compound  space group  system  experiment  theory  remark  result
AgZn<sub>2</sub>GaTe<sub>4</sub>  I-42m  -  -  optB88-vdW  -  calculated direct band gap 0.618 eV
Sc2PSe  P4/mmm  -  -  LDA  -  elastic modulus C<sub>13</sub> 29.27 GPa; elastic modulus C<sub>33</sub> 265.8 GPa; elastic modulus C<sub>44</sub> 48.84 GPa; ν<sub>VRH</sub> 0.236; aggregate compressional wave velocity V<sub>P</sub> 6.593 km s⁻¹; polycrystalline transverse sound velocity 3.874 km s⁻¹
Y<sub>2</sub>PtCu  Fm-3m  keeping the Y<sub>2</sub>PtAg lattice  -  mBEEF  -  mean density of states in a window of roughly ±0.2 eV centred on E<sub>F</sub> 0.637 states/eV per atom; average v<sub>F</sub> 5.612 10⁵ m/s
Ag<sub>2</sub>HgSiTe<sub>4</sub>  Pmn2<sub>1</sub>  -  -  r2SCAN  -  crystal density 6.276 g/cm3; mean nearest-neighbour distance 2.626 Å; lattice constant a 8.821 Å; b lattice parameter 7.748 Å; length of lattice vector c 7.392 Å; mean first-shell distance at the Te site 2.536 Å
Ba2Ag2SeTeH2  P4mm  -  -  HISS+SOC  -  calculated bandgap energy 2.50 eV
CdHgZnS3  P3m1  -  -  r2SCAN  -  lowest zone-center optical phonon frequency (negative if imaginary) 25.17 cm-1; Tr(κ<sub>L</sub>)/3 at room temperature 1.828 W/(m K); κ<sub>lat</sub> ⊥ c at room temperature 2.067 W/(m K); c-axis component of the lattice thermal conductivity tensor at room temperature 1.348 W/(m K); directionally averaged lattice thermal conductivity at room temperature without isotope scattering 1.851 W/(m K)
K<sub>6</sub>O<sub>2</sub>Se  P-31m  -  -  LDA  without LO-TO splitting  highest Γ-point phonon frequency 322 cm-1
Pb3CdS4  R-3m  -  -  HSE06  -  atomic volume 24.9 Å^3/atom
BeCd<sub>2</sub>HgSe<sub>4</sub>  Pmm2  -  -  PBEsol  -  lowest zone-center optical phonon frequency (negative if imaginary) 25.10 cm-1; Tr(κ<sub>L</sub>)/3 at room temperature 1.940 W/(m K); directionally averaged lattice thermal conductivity at room temperature without isotope scattering 1.962 W/(m K)
BeS  P-3m1  -  -  HSE06+D3  -  atomic volume 15.8 Å^3/atom
Sn2SiGeSe8  P-1  -  -  rVV10  doubtful: it relaxed to a cell whose proportions differ from the given one's by over 8%  modulus of rigidity (Hill average) 16.04 GPa; isotropic Young's modulus in the Voigt–Reuss–Hill (VRH) scheme 41.81 GPa; highest Γ-point phonon frequency of the simulation cell 305.6 cm-1; formation energy referenced to the C2/m phases of SnGeSe<sub>4</sub> and SnSiSe<sub>4</sub> 0.186 meV atom⁻¹; ν<sub>VRH</sub> 0.303
C15 LaNi<sub>2</sub>  -  -  LaNi2 (phase not stated): formation enthalpy = -59.9 kJ/mol  rVV10  -  formation energy from the elements -0.32 eV atom⁻¹
Ca<sub>2</sub>MgPd<sub>2</sub>  C2/m  -  -  SOGGA  -  atomic volume 22.0 Å^3/atom
LaHfAu<sub>2</sub>Ga<sub>2</sub>  P-6m2  -  -  r2SCAN  -  bulk resistivity × MFP, c direction 13.42 10⁻¹⁶ Ω m²
Cu<sub>3</sub>In  I4/mmm  keeping the Cu<sub>3</sub>Al lattice  -  LDA  -  mean density of states in a window of roughly ±0.2 eV centred on E<sub>F</sub> 0.275 states/eV per atom; average v<sub>F</sub> 11.77 10⁵ m/s
Rn  P63/mmc  at 3 GPa  -  SCAN+rVV10  -  calculated direct band gap 5.312 eV
CoAuAg<sub>2</sub>  R3m  -  -  HSE06  -  mean density of states in a window of roughly ±0.2 eV centred on E<sub>F</sub> 0.280 states/eV per atom; DOS spin polarization near E<sub>F</sub> -13.76 %; largest single-site spin moment (m<sub>max</sub>) 1.995 Bohr magnetons
Nb<sub>7</sub>Mo  I4/mmm  -  -  OFR2  -  atomic volume 17.3 Å^3/atom
Sc<sub>2</sub>RhSn  P4/mmm  -  -  PBEsol  -  crystal density 6.771 g/cm3; mean nearest-neighbour distance 2.856 Å; lattice constant a 3.186 Å; length of lattice vector c 7.527 Å; average Rh-site bond length (8 nearest neighbors) 2.768 Å
InS  Pnnm  (100)-plane biaxial strain: -3.6%, cell clamped out of plane  unstrained InS (orthorhombic, Pnnm): band gap = 1.9 eV  vdW-DF2  -  calculated bandgap energy 1.32 eV
MgPd<sub>5</sub>As  P4/mmm  -  -  LDA  -  mean density of states in a window of roughly ±0.2 eV centred on E<sub>F</sub> 0.395 states/eV per atom
La<sub>2</sub>GaSi  Pmc2<sub>1</sub>  -  -  r2SCAN  -  atomic volume 26.9 Å^3/atom
AgCu<sub>2</sub>InS<sub>4</sub>  I-42m  -  -  PET-OMat-S (machine-learned potential)  -  lowest zone-center optical phonon frequency (negative if imaginary) 65.29 cm-1
antiperovskite Sc<sub>3</sub>AlC  Pm-3m  -  -  TM  -  atomic volume 18.1 Å^3/atom